Simulation summary

HSE06 on r2SCAN geometries predicts that an O atom (bonded to 1 In, 1 Ga and 1 Zn at 1.83 to 2.08 Å) in low-density amorphous InGaZnO4 (4.75 g/cm³) (defect-free, quenched sample 4) (remark: such values missed their lab check; a learned potential made the glass) has a NQCC C_Q for ¹⁷O of -4.97 MHz.